compound  symmetry  case  functional  result
CoFeO2  P3m1, #156  -1.5% uniaxial strain parallel to [0001]  MACE-MPA-0 (machine-learned potential)  energy difference ΔE with respect to the unstrained lattice 1.659 meV atom⁻¹; σ_uniaxial (tensile > 0) -3.267 GPa
Sn2ZnMgO6  R3, #146  +3% biaxial strain parallel to (11-20)  SevenNet-0 (machine-learned potential)  energy difference ΔE with respect to the unstrained lattice 13.41 meV atom⁻¹; mean biaxial stress (tension positive) 5.716 GPa
Sn2SiGeSe8  -  sheet, +1.2% biaxial strain in its plane  PW91  energy difference ΔE with respect to the unstrained lattice 2.839 meV atom⁻¹; avg. in-plane σ_2D (tension > 0) 0.994 N/m
SnO  -  freestanding sheet, uniaxially strained by +2% along a shortest lattice vector  PBE  energy difference ΔE with respect to the unstrained lattice -0.232 meV atom⁻¹; uniaxial stress (tension positive) -0.142 N/m
GeSiO4  Cmmm  +4.5% shear strain between [001] and [010]  PET-OMAD-S (machine-learned potential)  energy difference ΔE with respect to the unstrained lattice 8.556 meV atom⁻¹; shearing stress 7.025 GPa
Fe4Ru4La3B6  Fmm2, #42  +3% [010]/[100] shear strain  PET-OMat-S (machine-learned potential)  energy difference ΔE with respect to the unstrained lattice 2.108 meV atom⁻¹; shearing stress 1.709 GPa
Ru6NbAl  P4/mmm, #123  +3.6% biaxial strain in (001), no Poisson relaxation  PET-OMat-S (machine-learned potential)  energy difference ΔE with respect to the unstrained lattice 54.43 meV atom⁻¹; mean biaxial stress (tension positive) 15.58 GPa
RbLiF2  C2/c  +1% uniaxial strain along [100]  PET-MAD-S 1.6 (machine-learned potential)  energy difference ΔE with respect to the unstrained lattice 0.281 meV atom⁻¹; σ_uniaxial (tensile > 0) 0.575 GPa
In2AlAs2Sb  Imm2  +2.4% uniaxial strain along [001]  PBE  energy difference ΔE with respect to the unstrained lattice 2.643 meV atom⁻¹; σ_uniaxial (tensile > 0) 1.194 GPa
ordered Ge1.5Si1.5N4  P31c, #159  +3% biaxial strain parallel to (0001)  PBEsol  energy difference ΔE with respect to the unstrained lattice 25.32 meV atom⁻¹; mean biaxial stress (tension positive) 11.72 GPa
ordered InP0.5As0.5  Pm, #6  +0.5% biaxial strain parallel to (001)  PBEsol  energy difference ΔE with respect to the unstrained lattice 0.491 meV atom⁻¹; mean biaxial stress (tension positive) 0.604 GPa
K2NiF4  I4/mmm  +3.38% shear strain between [100] and [001]  SevenNet-l3i5 (machine-learned potential)  energy difference ΔE with respect to the unstrained lattice 0.938 meV atom⁻¹; shearing stress 0.580 GPa
Co2Ni3Cu3  P4mm  +1% biaxial strain in the (110) plane  SevenNet-0 (machine-learned potential)  energy difference ΔE with respect to the unstrained lattice 0.987 meV atom⁻¹; mean biaxial stress (tension positive) 1.386 GPa
CoLi2Cl4  Cmmm, #65  -4.5% biaxial strain parallel to (001)  MACE-MPA-0 (machine-learned potential)  energy difference ΔE with respect to the unstrained lattice 15.96 meV atom⁻¹; mean biaxial stress (tension positive) -3.029 GPa
NbTaO5  Cm, #8  -1.5% biaxial strain parallel to (001)  PET-MAD-S 1.6 (machine-learned potential)  energy difference ΔE with respect to the unstrained lattice 4.221 meV atom⁻¹; mean biaxial stress (tension positive) -2.522 GPa
GeSi2  C2/m, #12  +3% uniaxial strain parallel to [100]  PBE  energy difference ΔE with respect to the unstrained lattice 8.199 meV atom⁻¹; σ_uniaxial (tensile > 0) 4.058 GPa